Compound, Case, Functional, Remark, Energy of the heaped or upright form less the flat-lying form [eV]
W3 adsorbed on clean wurtzite ZnO(10-10), no reaction with the surface, r2SCAN+rVV10, this method missed its lab check; rests on an intact structure that is metastable against reacting with the surface, 0.49
a 2-atom Pd cluster on monolayer WSe2, unreacted with the surface, HSE06+D3(BJ)//r2SCAN+rVV10, the same calculation in r2SCAN+rVV10 missed its lab check, 1.95
a 5-atom Fe cluster on bare TiN(100), unreacted with the surface, RPBE, the same calculation in r2SCAN+rVV10 missed its lab check; its magnetic state differs between methods, -0.80
adsorbed titanium cluster of 5 atoms on single-layer MoS2, no reaction with the surface, r2SCAN+rVV10, this method missed its lab check; rests on an intact structure that is metastable against reacting with the surface, 0.34
Ru_5 on clean rutile TiO2(110), no reaction with the surface, rev-vdW-DF2, the same calculation in r2SCAN+rVV10 missed its lab check; depends on the slab's thickness, -1.55
"4-atom Sb cluster on CH3-terminated Si(111), with one CH3 per top-layer Si atom", no reaction with the surface, rev-vdW-DF2, the same calculation in r2SCAN+rVV10 missed its lab check, -1.76
a 2-atom Rh cluster on α-cristobalite SiO2(101) with 4.9 single silanols per nm², unreacted with the surface, HSE06+D3(BJ)//r2SCAN+rVV10, the same calculation in r2SCAN+rVV10 missed its lab check; rests on an intact structure that is metastable against reacting with the surface, 0.00
cluster of 5 W atoms on Mo(110), no reaction with the surface, RPBE, the same calculation in r2SCAN+rVV10 missed its lab check, 1.32
cluster of 5 W atoms on Ru(0001), no reaction with the surface, r2SCAN+rVV10, this method missed its lab check, 0.92
supported Cu_4 cluster on bare GaN(10-10), no reaction with the surface, r2SCAN+rVV10, this method missed its lab check; the flat form isn't level, 0.64
Ni_3/θ-TaN(0001) with 1 ML NH occupying the next N sites, no reaction with the surface, r2SCAN+rVV10, this method missed its lab check; a much lower form may have been missed; rests on an intact structure that is metastable against reacting with the surface; the program warned about an electronic state; the slab's magnetism may be an artefact; an idealized termination, -0.88
a 3-atom Mo cluster on monolayer 1T-PtSe2, unreacted with the surface, rev-vdW-DF2, the same calculation in r2SCAN+rVV10 missed its lab check; rests on an intact structure that is metastable against reacting with the surface; a lower structure may have been missed; the flat form isn't level, 0.42
supported Mo_4 cluster on bare ZrN(100), no reaction with the surface, DFT-PBEsol, the same calculation in r2SCAN+rVV10 missed its lab check, 2.68
adsorbed ruthenium cluster of 6 atoms on single-layer MoSe2, no reaction with the surface, DFT-PBEsol, the same calculation in r2SCAN+rVV10 missed its lab check; its magnetic state differs between methods, -2.02
a 2-atom Mo cluster on monolayer 1T-SnS2, unreacted with the surface, r2SCAN+rVV10, this method missed its lab check; rests on an intact structure that is metastable against reacting with the surface; the flat form isn't level, 0.58
4-atom indium cluster supported on hydroxylated α-Al2O3(0001) bearing 15.3 bridging OH per square nanometre, no reaction with the surface, HSE06+D3(BJ)//r2SCAN+rVV10, the same calculation in r2SCAN+rVV10 missed its lab check, 0.47